We ran harmonic transition-state theory on rev-vdW-DF2 on the surface reaction NH3_ads → NH2_ads + H_ads on Mo(110) with 12.5 × 10¹⁴ cm⁻² of preadsorbed CO (supercell area of 1.12 nm²) (remark: this method missed its lab check on clean surfaces' barriers; the products may have a lower form, or attract) and found that its common logarithm of the rate constant of the back reaction in s⁻¹ per site, at 300 °C and unit coverages is 6.0.
When the surface reaction CH2CH2I* + O* ⟶ CH2ICH* + OH* on the Ru(0001) slab is calculated with harmonic transition-state theory on r2SCAN+rVV10//rev-vdW-DF2 (remark: the same calculation in rev-vdW-DF2 missed its lab check on barriers; only an estimate, as no saddle converged; a reactant or product has no intact minimum), the common logarithm of the rate constant of the back reaction in s⁻¹ per site, at 300 °C and unit coverages is 8.8.